Calculated properties

## amorphous SiO2 with 4.1 OH per nm², (cyclopentadienyl)tris(dimethylamido)hafnium adsorbed on a full inhibitor layer of 2,2,6,6-tetramethyl-3,5-heptanedione (enol) (bound by Hthd + OH* → C11H19O2* + H2O; 1.4 per nm²), 1.45 nm² cell, gas at 10 Pa
transition-state theory on r2SCAN+rVV10 results
remark: not checked against measurements; one patch of a glass that a learned potential made; the reference layer relaxed to a lower form; the slab has a lower form; with estimated vibrations
log10 of the equilibrium fractional coverage by the intact molecule at 250 °C, ignoring reactions: -7.6

## clean Ru(0001), HfCl4 adsorbed on a full inhibitor layer of 1,2,4-triazole (bound by triazole → C2H3N3*; 3.8 per nm²), less one molecule per cell,, surface cell area 1.57 nm², p = 10 Pa
transition-state theory on r2SCAN+rVV10 results
remark: not checked against measurements; with estimated vibrations
log10 of the equilibrium fractional coverage by the intact molecule at 250 °C, ignoring reactions: 0.0

## amorphous Si3N4, surface groups: 4.3 NH2/nm² + 4.3 NH/nm², (cyclopentadienyl)trimethoxohafnium adsorbed on a full inhibitor layer of acetylacetone (enol) (bound by Hacac + NH2* → C5H7O2* + NH3; 3.4 per nm²), surface cell area 1.16 nm², p = 10 Pa
transition-state theory on HSE06-D3(BJ)//r2SCAN+rVV10 results
remark: not checked against measurements; one patch of a glass that a learned potential made; the slab has a lower form; with estimated vibrations
log10 of the equilibrium fractional coverage by the intact molecule at 250 °C, ignoring reactions: -6.9

## clean W(110), HfCl4 adsorbed on a full inhibitor layer of (dimethylamino)dimethyl(octyl)silane (bound by SiMe2(nOct)(NMe2) → SiC11H26N* + CH3*; 1.3 per nm²), surface cell area 1.48 nm², p = 10 Pa
transition-state theory on rev-vdW-DF2//r2SCAN+rVV10 results
remark: not checked against measurements; it binds more strongly between the inhibitors; rates may be too high at low temperature; with estimated vibrations
log10 of the equilibrium fractional coverage by the intact molecule at 250 °C, ignoring reactions: -8.9

## clean Cu(111), tricarbonyl(2,3-dimethylbutadiene)ruthenium adsorbed on a full inhibitor layer of acetic acid (bound by AcOH → C2H3O2* + ½ H2; 6.7 per nm²), less one molecule per cell,, surface cell area 1.48 nm², p = 10 Pa
transition-state theory on optB88-vdW//r2SCAN+rVV10 results
remark: not checked against measurements; the inhibitors move aside, over an unknown barrier; with estimated vibrations
log10 of the equilibrium fractional coverage by the intact molecule at 250 °C, ignoring reactions: -7.8

## amorphous HfO2 with 6.7×10¹⁴ OH/cm², H2O adsorbed on a full inhibitor layer of bis(dimethylamino)dimethylsilane (bound by SiMe2(NMe2)2 + H* → SiC4H12N* + C2H7N; 1.7 per nm²), surface cell area 1.19 nm², p = 10 Pa
transition-state theory on r2SCAN+rVV10 results
remark: this method missed its lab check on layers' densities and losses; one patch of a glass that a learned potential made
log10 of the equilibrium fractional coverage by the intact molecule at 250 °C, ignoring reactions: -5.9

## non-crystalline Al2O3 with 7.2 OH groups per square nanometre and Ru(EtCp) grafted onto O by reaction of 1,1′-diethylruthenocene with a surface O-H group (EtCpH eliminated), H2 adsorbed, surface cell area 1.11 nm², p = 10 Pa
transition-state theory on HSE06-D3(BJ)//r2SCAN+rVV10 results
remark: not checked against measurements; one patch of a glass that a learned potential made; the adsorbed molecule has a nearly broken bond; the slab has a lower form
log10 of the equilibrium fractional coverage by the intact molecule at 250 °C, ignoring reactions: -9.6